Calculated properties

Compound; Space group; System; Theory; Remark; Result
W(CH3)6(g) + (3/4) (CH3)3CNH2(g) = W(s) + 3 CH3CH2CH3(g) + (3/4) NH3(g); -; -; RPBE//rev-vdW-DF2; this method missed its lab check, putting depositions too far uphill; "reaction energy from total electronic energies -5.50 eV; reaction free energy at 200 °C with each gas at 1 bar -6.61 eV; reaction free energy at 300 °C with each gas at 1 bar -6.87 eV; reaction free energy at 400 °C with each gas at 1 bar -7.12 eV"
a-In–Ga–Zn–O with cation ratio In:Ga:Zn = 3:1:1; -; "O atom (bonded to 3 In and 1 Ga; 2.77 Å from the defect) at an O vacancy with one H 3.6 Å away (charge -1; as H on metal; the missing O was bonded to 2 In and 1 Zn; the metals nearest to the vacant site are In at 1.6 Å, In at 2.1 Å, In at 2.2 Å, Zn at 2.6 Å and Zn at 3.1 Å)"; LAK on r2SCAN geometries; "such values missed their lab check; a learned potential made the glass; it may ionize in a larger cell; metals trap two of the electrons, and in HSE06 such forms are almost never as stable as charge +1"; electric quadrupole coupling constant C_Q of the O-17 nucleus -1.89 MHz
RuF5* → RuF4* + F* on Ru/Si-terminated CsCl-type RuSi(110) with 14.4 Si/nm² preadsorbed; -; slab cell with a surface area of 0.97 nm²; optB88-vdW//rev-vdW-DF2; "the same calculation in rev-vdW-DF2 missed its lab check on clean surfaces' barriers; no saddle was found on the path; the clean surface's value is doubtful; further bonds break past the saddle"; peak energy shift ΔE_peak vs. the clean surface (proposed path, gas-referenced energies) -1.78 eV
an N vacancy with added F near the interface of Si3N4 on the polar faces of GaN; -; 1.5 Å into the amorphous Si3N4 from interface 1, the Ga face, (0001), of GaN against Si3N4; TASK; "one site in one model; shallow levels aren't counted; the defect moves or rebonds away from this site"; "most stable defect charge state with the Fermi energy at the valence-band maximum of GaN 2 e; equilibrium charge state with E_F at the conduction band edge of GaN 0.00 e"
fluorinated (-111) facet of m-ZrO2 carrying 18.0 F per square nanometre; -; "reaction Zr* + 4 F* + 4 SiH4(g) → Zr vacancy + ZrH4(g) + 4 SiH3F(g) at a top Zr atom (originally bonded to 6 F; already out on the surface, 6.4 Å from its lattice site), on a reconstructed surface, cell area 1.33 nm²"; r2SCAN+rVV10; "this method missed its lab check on which materials etch; the surface has many rebuilt forms, and lower ones may exist; the surface is metastable, as it has a lower form"; overall reaction energy, normalised to the number of atoms removed 7.59 eV
shorted FeCAP made of (001)-oriented Pca21 Hf0.5Zr0.5O2 and Mo(110) electrodes; -; 8 cation planes thick, ordered alloy, bcc Mo strained to fit the film, abrupt single-domain model, polarization counted from cubic fluorite, with Zr in place of all the outermost cations at its top interface, polarized toward the top interface; TASK on r2SCAN+rVV10 geometries; not checked against measurements; electric field in the film perpendicular to the interfaces (positive in the polarisation direction) 3.2 MV/cm
HfSiO4; I41/amd; N on O's site next to a vacancy of O, in its lowest form at each charge; r²SCAN; not checked against measurements; "defect relaxation volume in charge state -1 at E_F = E_VBM -0.5 Å³; relaxation volume in charge state -1 with the Fermi level at the conduction band minimum -4.5 Å³; formation energy shift per percent of tensile biaxial (001) strain, q = -1, at E_F = E_V -7 meV/%; strain derivative of the defect formation energy for uniaxial stress along [100] (tensile strain positive), charge state -1, E_F at the VBM, minimum over defect orientations -12 meV/%; maximum strain derivative of the defect formation energy over orientations, uniaxial tension along [100], charge state -1, Fermi level at the VBM 5 meV/%"
Ir; Fm-3m, No. 225; solute W on the (111) surface, W dopant occupying a surface Ir lattice site in the middle of the terrace, one dopant per 8.1 Å step length, non-reconstructed (332) vicinal slab, 12.5 Å terraces, close-packed B-step with a triangular microfacet; r2SCAN+rVV10 on rescaled PBEsol geometries; -; W magnetic moment 0.0 μ_B
amorphous In-Zn oxide (In:Zn = 1:5); -; "Zn atom (bonded to 4 O; 3.90 Å from the defect) at interstitial H (charge -1; as H on metal; nearest metals Zn at 1.7 Å, Zn at 1.7 Å, Zn at 2.9 Å, Zn at 3.1 Å and Zn at 3.2 Å)"; HSE06 on r2SCAN geometries; "such values missed their lab check; a learned potential made the glass; usually not the lowest form at this charge"; ⁶⁷Zn NQCC (C_Q) -26.7 MHz
the reaction CCO* → C2* + O* on Rh(211) precovered with 3.7 CHC per nm²; -; 1.07 nm² cell; rev-vdW-DF2; "this method missed its lab check on clean surfaces' barriers; the barrier may be too high, as the path starts above the reactants' lowest state; the layer rearranges into a higher form than its reference, and a lower one may exist"; "barrier height from the adsorbed reactant to the transition state 2.64 eV; reverse barrier referenced to the products adsorbed separately 1.50 eV; coverage-induced shift of the transition-state energy from its clean-surface value, both relative to the gas phase 1.21 eV"
uncoated RuAl(110) substrate; -; ordered monolayer of the thiol C18H38S (R-SH → RS* + ½ H2, R = octadecyl), molecules packed at 5.32 per nm², 2 to a cell; rev-vdW-DF2; "this kind of calculation missed its lab check; r2SCAN+rVV10's magnetism here may be an artefact"; adlayer thickness from the outermost atom of the uncoated surface to that of the adsorbates, disregarding hydrogen 22.6 Å
gaseous Ru(C2H4)(CO); -; name: carbonyl(ethylene)ruthenium; binary-encounter-Bethe (BEB) theory on G0W0 levels//ωB97X-D3(BJ); "not checked against measurements; a ground state's spin is unsure"; "total cross section for ionization by electron impact at 8 eV 0.211 Å²; total cross section for ionization by electron impact at 10 eV 1.17 Å²; total cross section for ionization by electron impact at 12 eV 2.48 Å²; total cross section for ionization by electron impact at 15 eV 4.48 Å²; total cross section for ionization by electron impact at 20 eV 8.01 Å²; total cross section for ionization by electron impact at 30 eV 12.7 Å²"